## Ga3O7V [R3m]
PET-MAD-S 1.6 (machine-learned potential) results
mean atomic volume: 11.9 Å³ per atom

## B2Ge2H12N2 [P21/c]
DFT-LDA results
mean atomic volume: 8.6 Å³ per atom